Relaxed structures from a DFT study of these cases:
- a Si dangling bond (backed by two O and one Si) with As in place of the Si near the interface of SiO2 on Si(001) (model 2)
- a Si dangling bond (backed by two O and one Si) near the interface of SiO2 on Si(001) (model 2)

They can include metastable forms and reference structures, such as a clean host or a free molecule. Learned potentials proposed many of the starting structures, and made any amorphous part.

A periodic cell (AsH5O84Si166, charge -2), relaxed in r2SCAN:
256
Lattice="12.1738 0 0 0 12.1738 0 0.0833 -0.0539 29.9199" pbc="T T T"
H 12.094 8.161 0.046
Si 9.056 6.938 0.223
Si 7.023 10.747 0.55
Si 4.096 5.24 0.678
O 7.848 7.941 0.653
Si 0.93 0.407 0.829
O 8.568 5.564 0.923
H 3.513 1.239 1.087
Si 10.058 3.011 1.093
O 3.848 6.792 1.059
Si 11.151 7.745 1.101
O 2.041 11.418 1.138
Si 4.902 1.756 1.221
Si 0.017 4.093 1.23
Si 10.909 11.638 1.259
Si 7.315 8.839 1.95
O 2.983 9.098 1.871
Si 6.137 0.05 2.223
Si 8.729 4.586 2.239
Si 1.134 2.33 2.304
Si 4.73 3.752 2.376
Si 3.537 7.651 2.42
Si 9.914 1.15 2.475
Si 12.053 6.064 2.471
Si 10.987 9.653 2.465
Si 2.508 10.559 2.457
Si 6.735 4.267 3.535
Si 5.586 8 3.505
Si 7.926 0.657 3.635
Si 9.025 9.183 3.622
Si 4.343 11.496 3.622
Si 2.957 2.995 3.692
Si 1.797 6.674 3.713
Si 10.263 5.459 3.82
Si 0.632 10.217 3.831
Si 11.638 1.81 3.877
Si 6.12 6.122 4.887
Si 3.676 1.159 4.986
Si 7.302 2.475 4.986
Si 9.646 7.348 5.05
Si 4.936 9.708 5.016
Si 8.491 10.99 5.017
Si 2.392 4.834 5.057
Si 0.045 12.102 5.136
Si 10.96 3.657 5.16
Si 1.217 8.429 5.178
Si 4.289 5.479 6.313
Si 1.89 0.559 6.427
Si 5.487 1.827 6.359
Si 9.104 3.028 6.429
Si 7.855 6.695 6.397
Si 3.102 9.093 6.409
Si 6.703 10.357 6.405
Si 10.332 11.533 6.413
Si 0.611 4.264 6.49
Si 11.502 7.881 6.452
Si 6.099 0.007 7.748
Si 4.879 3.66 7.726
Si 9.735 1.193 7.765
Si 1.247 2.393 7.777
Si 8.502 4.87 7.767
Si 12.149 6.085 7.826
Si 3.678 7.266 7.755
Si 7.282 8.525 7.766
Si 10.941 9.725 7.789
Si 2.479 10.916 7.782
Si 7.923 0.576 9.121
Si 11.577 1.776 9.123
Si 3.067 3.033 9.123
Si 6.687 4.246 9.133
Si 1.838 6.712 9.135
Si 5.467 7.913 9.136
Si 9.108 9.114 9.129
Si 0.62 10.331 9.123
Si 4.292 11.567 9.128
Si 10.32 5.457 9.157
Si 3.666 1.2 10.498
Si 7.29 2.384 10.472
Si 10.943 3.601 10.473
Si 2.448 4.868 10.468
Si 6.1 6.096 10.482
Si 9.73 7.312 10.5
Si 1.226 8.535 10.518
Si 4.876 9.752 10.494
Si 8.529 10.941 10.498
Si 12.19 12.133 10.519
Si 9.119 2.962 11.82
Si 0.603 4.246 11.8
Si 4.278 5.475 11.827
Si 1.854 0.558 11.878
Si 5.484 1.787 11.874
Si 7.914 6.727 11.863
Si 11.547 7.938 11.867
Si 3.048 9.181 11.868
Si 6.7 10.361 11.853
Si 10.362 11.5 11.877
Si 1.253 2.434 13.146
Si 8.506 4.822 13.107
Si 12.125 6.068 13.139
Si 3.696 7.329 13.148
Si 9.712 1.135 13.21
Si 4.91 3.655 13.192
Si 7.357 8.597 13.235
Si 10.982 9.716 13.331
Si 2.43 10.941 13.344
Si 6.035 12.12 13.275
Si 1.81 6.731 14.388
Si 11.596 1.792 14.456
Si 3.087 3.032 14.512
Si 6.74 4.271 14.547
Si 10.274 5.431 14.479
Si 5.521 7.944 14.522
Si 7.875 0.52 14.603
Si 9.15 9.151 14.719
Si 0.606 10.338 14.769
Si 4.26 11.494 14.755
Si 2.539 4.97 15.705
Si 10.956 3.594 15.789
Si 6.358 6.203 15.839
Si 7.395 2.438 15.859
Si 9.41 7.106 15.9
Si 12.151 0.134 16.019
Si 3.67 1.273 15.97
Si 1.171 8.344 15.981
Si 4.858 9.564 16.111
Si 8.496 10.988 16.15
O 7.877 6.64 16.455
Si 0.598 4.479 16.948
Si 4.223 6.029 17.036
Si 11.495 7.287 17.135
Si 5.56 1.99 17.205
Si 9.344 2.585 17.191
Si 10.1 0.267 17.255
Si 1.794 0.906 17.345
Si 3.222 8.214 17.291
Si 6.747 9.972 17.515
O 12.129 5.851 17.618
O 5.296 3.328 18.098
O 6.023 0.877 18.298
H 2.159 11.963 18.254
Si 1.448 2.994 18.503
O 11.37 8.087 18.547
O 9.122 3.347 18.663
Si 4.249 4.403 18.704
O 3.007 8.522 18.909
Si 6.02 11.609 19.002
O 2.87 3.607 19.054
O 9.88 10.141 19.205
Si 10.479 11.636 19.406
O 6.263 7.075 19.491
O 8.881 7.777 19.472
As 7.256 8.569 19.649
Si 10.265 8.624 19.569
O 4.532 11.364 19.623
O 0.458 2.904 19.794
O 12.049 11.646 19.88
O 4.852 4.921 20.121
Si 8.89 3.184 20.255
O 7.066 11.656 20.257
O 7.878 1.957 20.533
Si 2.954 8.323 20.511
O 9.643 0.053 20.673
Si 5.38 6.346 20.661
O 2.323 0.022 20.808
Si 8.109 0.438 21.033
O 10.299 2.865 20.983
O 8.237 4.479 20.989
O 4.087 7.27 21.023
O 1.465 7.89 20.974
O 11.011 8.68 20.999
Si 3.654 11.27 20.969
Si 11.886 2.731 21.202
O 3.248 9.736 21.229
Si 0.747 12.084 21.183
Si 12.215 7.899 21.74
O 0.16 1.29 21.785
O 11.713 6.366 21.813
O 6.304 5.98 21.956
O 4.553 11.735 22.224
O 0.124 3.835 22.294
Si 7.337 4.775 22.314
O 0.67 10.96 22.318
H 7.914 0.306 22.48
O 6.586 3.401 22.765
Si 12.01 5.27 22.949
O 0.133 8.608 23.209
O 8.247 5.215 23.59
Si 12.229 10.188 23.577
O 1.153 5.773 23.718
Si 4.594 0.005 23.77
O 4.958 1.572 23.775
O 10.714 10.728 23.79
O 10.816 5.284 24.023
Si 6.114 2.632 24.11
O 3.138 11.905 24.423
Si 9.424 4.774 24.618
O 5.708 11.385 24.613
O 9.546 3.159 24.719
O 7.33 1.834 24.84
O 8.204 10.63 24.761
O 6.323 8.869 24.949
O 0.961 10.485 24.893
O 3.241 5.208 25.009
O 5.608 6.346 24.964
Si 9.726 11.08 25.023
O 5.497 3.737 25.102
O 9.668 0.523 25.224
Si 1.657 5.396 25.191
Si 6.726 10.383 25.346
Si 8.838 1.901 25.444
Si 4.744 5.09 25.511
Si 2.388 10.971 25.502
O 0.979 3.97 25.608
Si 6.052 7.595 25.887
O 3.317 9.701 25.88
O 9.201 5.439 26.08
O 1.29 6.618 26.193
O 10.3 10.161 26.219
O 2.925 2.475 26.562
O 7.389 7.24 26.72
O 0.464 1.548 26.811
Si 1.382 2.908 26.776
O 4.862 7.907 26.936
O 2.16 11.751 26.894
O 8.786 2.223 27.02
O 6.67 10.533 26.972
O 4.721 5.16 27.125
H 3.624 2.633 27.206
Si 8.277 6.013 27.284
Si 3.736 8.998 27.291
O 12.021 8.498 27.485
Si 1.094 7.426 27.59
Si 11.123 9.867 27.572
Si 0.904 0.226 27.677
O 7.292 4.807 27.755
O 12.004 11.205 27.828
O 2.428 8.295 27.927
O 5.419 2.914 28.081
O 1.128 3.691 28.147
O 5.516 0.297 28.247
Si 5.759 4.505 28.164
O 4.42 10.062 28.311
Si 5.844 10.869 28.364
O 9.27 0.141 28.491
Si 8.882 1.713 28.54
O 9.15 6.578 28.526
O 0.918 6.271 28.725
O 10 9.783 28.755
Si 5.861 1.671 29.049
O 1.267 0.738 29.168
O 7.457 1.837 29.283
Si 1.303 4.781 29.311
O 9.892 2.637 29.391
O 5.484 5.127 29.617
Si 9.387 11.087 29.595
O 2.882 4.72 29.732

A periodic cell (AsH5O84Si166), relaxed in r2SCAN:
256
Lattice="12.1738 0 0 0 12.1738 0 0.0833 -0.0539 29.9199" pbc="T T T"
H 12.124 8.175 0.059
Si 9.069 6.947 0.211
Si 7.027 10.745 0.542
Si 4.108 5.245 0.674
O 7.852 7.931 0.665
Si 0.934 0.405 0.822
O 8.604 5.572 0.931
H 3.526 1.229 1.123
Si 10.06 3.006 1.095
O 3.865 6.797 1.062
Si 11.165 7.752 1.094
O 2.044 11.419 1.147
Si 4.911 1.757 1.224
Si 0.023 4.093 1.222
Si 10.909 11.64 1.263
Si 7.315 8.839 1.942
O 2.985 9.097 1.889
Si 6.146 0.05 2.216
Si 8.733 4.588 2.235
Si 1.133 2.332 2.302
Si 4.736 3.755 2.376
Si 3.54 7.647 2.419
Si 9.92 1.147 2.486
Si 12.054 6.064 2.466
Si 10.993 9.652 2.469
Si 2.512 10.561 2.459
Si 6.738 4.27 3.538
Si 5.587 7.997 3.51
Si 7.928 0.658 3.639
Si 9.031 9.185 3.623
Si 4.352 11.493 3.619
Si 2.956 3.001 3.685
Si 1.795 6.672 3.708
Si 10.273 5.455 3.824
Si 0.635 10.22 3.832
Si 11.646 1.809 3.879
Si 6.128 6.123 4.901
Si 3.677 1.16 4.981
Si 7.307 2.474 4.994
Si 9.637 7.347 5.048
Si 4.938 9.711 5.021
Si 8.49 10.99 5.021
Si 2.39 4.835 5.055
Si 0.047 12.103 5.133
Si 10.97 3.652 5.162
Si 1.221 8.427 5.172
Si 4.29 5.476 6.313
Si 1.893 0.559 6.423
Si 5.486 1.826 6.355
Si 9.11 3.031 6.43
Si 7.855 6.7 6.409
Si 11.5 7.884 6.436
Si 3.102 9.09 6.408
Si 6.704 10.356 6.41
Si 10.334 11.536 6.408
Si 0.616 4.267 6.49
Si 6.095 0.008 7.744
Si 4.881 3.656 7.721
Si 9.737 1.19 7.766
Si 1.249 2.395 7.775
Si 8.499 4.87 7.769
Si 12.141 6.086 7.822
Si 3.679 7.267 7.751
Si 7.278 8.527 7.773
Si 10.936 9.725 7.786
Si 2.482 10.916 7.779
Si 7.92 0.581 9.117
Si 11.583 1.775 9.123
Si 3.066 3.034 9.12
Si 6.687 4.246 9.13
Si 1.832 6.71 9.127
Si 5.464 7.913 9.138
Si 9.108 9.116 9.13
Si 0.62 10.328 9.119
Si 4.291 11.568 9.127
Si 10.318 5.458 9.159
Si 3.666 1.201 10.498
Si 7.288 2.387 10.472
Si 10.944 3.597 10.469
Si 2.44 4.87 10.463
Si 6.098 6.095 10.483
Si 9.725 7.313 10.497
Si 1.224 8.531 10.512
Si 4.869 9.752 10.497
Si 8.526 10.942 10.496
Si 12.194 12.13 10.514
Si 9.117 2.961 11.819
Si 0.601 4.246 11.796
Si 4.272 5.478 11.822
Si 6.696 10.363 11.848
Si 1.856 0.564 11.88
Si 5.483 1.789 11.872
Si 7.91 6.726 11.859
Si 11.544 7.934 11.86
Si 3.042 9.182 11.872
Si 10.363 11.5 11.876
Si 1.247 2.437 13.148
Si 8.5 4.823 13.103
Si 12.122 6.066 13.139
Si 3.686 7.33 13.146
Si 9.713 1.135 13.211
Si 4.902 3.654 13.183
Si 7.35 8.595 13.227
Si 10.978 9.717 13.329
Si 6.033 12.122 13.267
Si 2.426 10.942 13.352
Si 1.801 6.733 14.387
Si 11.596 1.791 14.46
Si 3.081 3.035 14.508
Si 6.738 4.265 14.537
Si 10.271 5.424 14.476
Si 5.515 7.95 14.516
Si 7.872 0.519 14.594
Si 9.136 9.159 14.711
Si 0.597 10.341 14.772
Si 4.264 11.499 14.751
Si 2.541 4.978 15.701
Si 10.967 3.594 15.789
Si 6.352 6.199 15.829
Si 7.398 2.438 15.855
Si 9.401 7.109 15.885
Si 12.146 0.137 16.024
Si 3.665 1.278 15.969
Si 1.158 8.344 15.981
Si 4.849 9.562 16.113
Si 8.491 10.988 16.152
O 7.869 6.644 16.433
Si 0.607 4.478 16.959
Si 4.219 6.033 17.042
Si 11.488 7.284 17.14
Si 5.562 1.993 17.202
Si 9.347 2.591 17.196
Si 10.1 0.262 17.263
Si 1.791 0.901 17.348
Si 3.208 8.219 17.302
Si 6.738 9.982 17.522
O 12.122 5.848 17.611
O 5.306 3.346 18.069
H 2.156 11.943 18.238
O 6.022 0.878 18.286
Si 1.451 2.987 18.515
O 11.354 8.09 18.54
O 9.118 3.354 18.656
Si 4.254 4.399 18.707
O 3.008 8.525 18.911
O 2.882 3.591 19.042
Si 6.01 11.618 19.012
O 9.866 10.138 19.203
Si 10.47 11.628 19.422
O 6.252 7.08 19.485
O 8.867 7.775 19.453
As 7.248 8.565 19.639
Si 10.253 8.622 19.572
O 4.521 11.373 19.618
O 0.462 2.901 19.798
O 12.041 11.642 19.877
O 4.859 4.918 20.115
Si 8.887 3.187 20.255
O 7.062 11.658 20.256
O 7.874 1.957 20.514
Si 2.95 8.325 20.52
O 9.633 0.051 20.68
Si 5.377 6.345 20.666
O 2.313 0.015 20.798
Si 8.1 0.445 21.037
O 10.299 2.859 20.967
O 8.235 4.48 20.987
O 4.078 7.262 21.017
O 1.455 7.905 20.966
O 10.997 8.668 20.998
Si 3.65 11.275 20.973
Si 11.883 2.726 21.208
O 3.261 9.735 21.23
Si 0.741 12.076 21.185
Si 12.209 7.896 21.743
O 0.151 1.281 21.782
O 11.722 6.358 21.805
O 6.308 5.984 21.952
O 4.55 11.749 22.221
O 0.119 3.829 22.297
Si 7.339 4.776 22.317
O 0.665 10.948 22.314
H 7.898 0.321 22.483
O 6.585 3.403 22.763
Si 12.014 5.268 22.95
O 0.123 8.603 23.209
O 8.249 5.215 23.59
Si 12.226 10.183 23.58
O 1.159 5.767 23.716
Si 4.592 0.011 23.772
O 4.955 1.577 23.781
O 10.714 10.73 23.796
O 10.819 5.29 24.02
Si 6.115 2.634 24.112
O 3.136 11.902 24.422
Si 9.429 4.778 24.618
O 5.707 11.388 24.612
O 9.552 3.163 24.726
O 7.334 1.835 24.838
O 8.205 10.637 24.769
O 0.962 10.477 24.894
O 3.243 5.201 25.02
O 5.609 6.349 24.964
O 6.324 8.874 24.954
Si 9.727 11.085 25.029
O 5.506 3.741 25.108
O 9.673 0.528 25.235
Si 1.658 5.391 25.191
Si 6.725 10.388 25.345
Si 8.839 1.904 25.444
Si 4.749 5.093 25.512
Si 2.389 10.967 25.5
O 0.977 3.967 25.612
Si 6.053 7.598 25.888
O 3.321 9.7 25.884
O 9.208 5.445 26.08
O 1.286 6.612 26.194
O 10.302 10.168 26.229
O 2.921 2.445 26.555
O 7.389 7.242 26.725
O 0.459 1.546 26.819
Si 1.386 2.9 26.77
O 4.866 7.906 26.942
O 2.158 11.744 26.895
O 8.776 2.226 27.025
O 6.666 10.54 26.976
O 4.729 5.161 27.129
H 3.633 2.64 27.174
Si 8.283 6.018 27.279
Si 3.735 8.992 27.29
O 12.02 8.494 27.495
Si 1.095 7.423 27.586
Si 11.129 9.865 27.573
Si 0.906 0.222 27.676
O 7.307 4.81 27.767
O 2.428 8.289 27.93
O 12.006 11.202 27.852
O 5.432 2.915 28.085
O 1.153 3.681 28.15
Si 5.772 4.508 28.161
O 5.501 0.292 28.267
O 4.416 10.052 28.323
Si 5.831 10.866 28.358
O 9.284 0.145 28.497
Si 8.877 1.714 28.538
O 9.158 6.586 28.524
O 0.921 6.27 28.73
O 10.007 9.778 28.766
Si 5.863 1.671 29.046
O 1.271 0.737 29.171
O 7.457 1.814 29.299
Si 1.313 4.78 29.301
O 9.878 2.641 29.404
O 5.495 5.122 29.621
Si 9.393 11.087 29.586
O 2.884 4.718 29.757

A periodic cell (AsH5O84Si166, charge +1, net moment 1 μB), relaxed in r2SCAN:
256
Lattice="12.1738 0 0 0 12.1738 0 0.0833 -0.0539 29.9199" pbc="T T T"
H 12.132 8.17 0.066
Si 9.069 6.937 0.208
Si 7.021 10.739 0.535
Si 4.112 5.242 0.672
O 7.857 7.923 0.672
Si 0.933 0.398 0.82
O 8.606 5.564 0.933
H 3.524 1.222 1.13
Si 10.062 2.997 1.093
O 3.875 6.793 1.072
Si 11.165 7.743 1.092
Si 4.911 1.75 1.22
Si 0.026 4.085 1.216
O 2.039 11.411 1.156
Si 10.906 11.633 1.263
Si 7.314 8.837 1.936
O 2.98 9.088 1.905
Si 6.146 0.042 2.212
Si 8.735 4.579 2.234
Si 1.133 2.324 2.301
Si 4.738 3.748 2.373
Si 3.542 7.64 2.424
Si 9.917 1.137 2.488
Si 12.055 6.054 2.463
Si 10.989 9.641 2.467
Si 2.509 10.555 2.465
Si 6.738 4.261 3.538
Si 5.592 7.991 3.52
Si 7.926 0.65 3.641
Si 9.026 9.179 3.629
Si 4.355 11.488 3.623
Si 2.958 2.994 3.681
Si 1.79 6.659 3.712
Si 10.274 5.447 3.825
Si 0.625 10.212 3.839
Si 11.645 1.804 3.878
Si 6.131 6.114 4.901
Si 3.677 1.153 4.982
Si 7.306 2.467 4.996
Si 9.638 7.337 5.045
Si 4.937 9.703 5.022
Si 8.487 10.983 5.025
Si 2.395 4.823 5.056
Si 0.042 12.095 5.137
Si 10.973 3.645 5.164
Si 1.222 8.415 5.171
Si 4.289 5.471 6.314
Si 1.893 0.557 6.422
Si 5.486 1.822 6.357
Si 9.109 3.027 6.429
Si 7.852 6.695 6.413
Si 11.493 7.879 6.44
Si 3.098 9.085 6.413
Si 6.701 10.354 6.417
Si 10.331 11.533 6.415
Si 0.617 4.263 6.491
Si 4.883 3.651 7.722
Si 6.09 0.004 7.75
Si 9.735 1.188 7.769
Si 1.252 2.39 7.777
Si 8.503 4.866 7.769
Si 12.147 6.082 7.822
Si 3.679 7.259 7.752
Si 7.276 8.521 7.776
Si 10.935 9.717 7.79
Si 2.478 10.909 7.782
Si 7.918 0.581 9.12
Si 11.583 1.776 9.121
Si 3.067 3.035 9.12
Si 6.684 4.247 9.131
Si 1.828 6.712 9.13
Si 5.456 7.912 9.142
Si 9.102 9.115 9.137
Si 0.619 10.328 9.124
Si 4.286 11.569 9.131
Si 10.315 5.46 9.159
Si 3.665 1.201 10.5
Si 7.288 2.39 10.471
Si 10.949 3.598 10.466
Si 2.443 4.868 10.461
Si 6.101 6.095 10.482
Si 9.727 7.31 10.499
Si 1.222 8.528 10.517
Si 4.864 9.748 10.503
Si 8.524 10.941 10.5
Si 12.191 12.13 10.514
Si 9.116 2.967 11.817
Si 0.599 4.251 11.795
Si 4.267 5.483 11.822
Si 1.854 0.569 11.878
Si 5.484 1.794 11.873
Si 7.903 6.731 11.862
Si 11.54 7.941 11.863
Si 3.034 9.188 11.879
Si 6.691 10.367 11.85
Si 10.364 11.503 11.875
Si 1.248 2.441 13.146
Si 8.502 4.827 13.101
Si 12.122 6.069 13.137
Si 9.715 1.139 13.207
Si 4.905 3.66 13.179
Si 3.688 7.331 13.152
Si 7.351 8.598 13.23
Si 10.977 9.722 13.331
Si 6.033 12.127 13.267
Si 2.422 10.948 13.355
Si 1.791 6.745 14.39
Si 11.595 1.798 14.458
Si 3.079 3.042 14.507
Si 6.733 4.272 14.54
Si 10.268 5.433 14.474
Si 5.511 7.963 14.519
Si 7.875 0.525 14.592
Si 9.135 9.169 14.713
Si 4.264 11.508 14.75
Si 0.594 10.352 14.774
Si 2.553 4.989 15.696
Si 10.968 3.603 15.783
Si 6.355 6.208 15.83
Si 7.404 2.443 15.851
Si 9.403 7.118 15.886
Si 12.144 0.146 16.026
Si 3.667 1.284 15.965
Si 1.156 8.357 15.984
Si 4.85 9.576 16.117
Si 8.49 10.996 16.155
O 7.871 6.652 16.429
Si 0.61 4.484 16.951
Si 4.219 6.048 17.041
Si 11.488 7.293 17.143
Si 5.566 2 17.201
Si 9.348 2.6 17.198
Si 10.101 0.27 17.269
Si 1.794 0.909 17.346
Si 3.208 8.233 17.305
Si 6.739 9.992 17.524
O 12.129 5.856 17.598
O 5.317 3.365 18.049
H 2.163 11.953 18.236
O 6.014 0.889 18.289
Si 1.458 2.994 18.514
O 11.354 8.091 18.543
O 9.114 3.367 18.65
Si 4.263 4.407 18.703
O 3.006 8.529 18.91
O 2.893 3.592 19.027
Si 6.008 11.627 19.015
O 9.869 10.142 19.194
Si 10.472 11.63 19.429
O 6.253 7.089 19.488
O 8.866 7.782 19.451
As 7.25 8.572 19.644
Si 10.253 8.627 19.576
O 4.521 11.374 19.616
O 0.465 2.916 19.789
O 12.044 11.646 19.872
O 4.866 4.925 20.108
Si 8.887 3.195 20.253
O 7.065 11.663 20.252
O 7.878 1.959 20.502
Si 2.947 8.328 20.522
O 9.633 0.05 20.684
Si 5.378 6.351 20.67
O 2.315 0.017 20.791
Si 8.1 0.451 21.038
O 10.302 2.863 20.953
O 8.234 4.484 20.985
O 4.076 7.263 21.013
O 1.452 7.907 20.961
O 10.997 8.676 20.999
Si 3.65 11.277 20.974
Si 11.885 2.734 21.201
O 3.259 9.738 21.228
Si 0.744 12.08 21.184
Si 12.208 7.901 21.745
O 0.155 1.29 21.77
O 11.719 6.365 21.806
O 6.308 5.987 21.953
O 4.551 11.75 22.219
O 0.119 3.836 22.289
Si 7.338 4.778 22.32
O 0.665 10.956 22.314
H 7.893 0.331 22.483
O 6.583 3.405 22.762
Si 12.013 5.273 22.949
O 0.127 8.609 23.209
O 8.251 5.215 23.59
Si 12.227 10.188 23.581
O 1.161 5.767 23.714
Si 4.592 0.011 23.771
O 4.955 1.577 23.778
O 10.714 10.73 23.795
O 10.82 5.288 24.02
Si 6.115 2.634 24.11
O 3.138 11.901 24.421
Si 9.431 4.777 24.618
O 5.708 11.388 24.611
O 9.553 3.163 24.73
O 7.335 1.834 24.834
O 8.206 10.635 24.769
O 0.961 10.481 24.896
O 3.243 5.199 25.02
O 5.612 6.345 24.965
O 6.323 8.871 24.952
Si 9.727 11.085 25.028
O 5.508 3.738 25.111
O 9.672 0.526 25.237
Si 1.658 5.388 25.188
Si 6.725 10.386 25.341
Si 8.839 1.903 25.443
Si 4.749 5.09 25.511
Si 2.39 10.966 25.499
O 0.976 3.965 25.612
Si 6.053 7.596 25.887
O 3.319 9.697 25.884
O 9.209 5.445 26.08
O 1.286 6.608 26.194
O 10.302 10.169 26.231
O 2.92 2.434 26.545
O 7.389 7.243 26.727
O 0.456 1.543 26.823
Si 1.387 2.894 26.764
O 4.866 7.903 26.941
O 2.158 11.741 26.897
O 8.77 2.221 27.026
O 6.665 10.538 26.974
O 4.729 5.158 27.13
H 3.635 2.635 27.159
Si 8.283 6.017 27.275
Si 3.733 8.987 27.288
O 12.02 8.489 27.498
Si 1.095 7.419 27.584
Si 11.131 9.861 27.571
Si 0.905 0.218 27.674
O 7.309 4.809 27.769
O 2.428 8.283 27.933
O 12.006 11.198 27.859
O 5.436 2.913 28.087
O 1.167 3.674 28.149
Si 5.775 4.506 28.158
O 5.498 0.289 28.268
O 4.413 10.047 28.323
Si 5.825 10.862 28.348
O 9.285 0.138 28.499
Si 8.876 1.707 28.536
O 9.159 6.582 28.524
O 0.918 6.267 28.731
O 10.009 9.77 28.768
Si 5.865 1.667 29.042
O 1.272 0.73 29.174
O 7.458 1.803 29.305
Si 1.316 4.778 29.294
O 9.879 2.631 29.407
O 5.497 5.117 29.622
Si 9.393 11.078 29.581
O 2.88 4.72 29.77
